Ga1 In1 Li2 S4 in I-4, Ge-on-In substitution (Ge(In)), substituted fraction x = 1/4 by DFT-PBEsol (remark: doubtful) => substitution energy 1.57 eV
CdZn3Te4 in R3m, Al substituting for Cd, 1 in 4 by SevenNet-l3i5+D3(BJ) (machine-learned potential) => substitution energy -0.35 eV